First-principles data

compound & symmetry & method & result \\
\hline
Sr₂Pd₅As₃ & Ibam & HSE06 & theoretical E_gap 0.0 eV \\
(10-10) Nb₂CP MAX phase surface & - & PBEsol & E_vac − EF 4.4 eV \\
(130) CeHf₂N₄ surface & Cmcm & r2SCAN+rVV10 & ionization potential 3.6 eV \\
(100) CsAlO₂ surface & Fd-3m & r2SCAN+rVV10 & γ_surf 1.4 J/m2 \\